DFT results

GGA-PBE run on ScTa3N4 in P63/mmc finished: elastic shear modulus = 216.5 GPa, Young's modulus of elasticity = 525 GPa
GGA-PBE run on orthorhombic potassium yttrium copper sulfide KY2CuS4 in Cmcm finished: crystal density = 3.68 g/cm³, energy above the convex hull of competing phases = -19 meV/atom, E_coh per atom = 4.82 eV atom⁻¹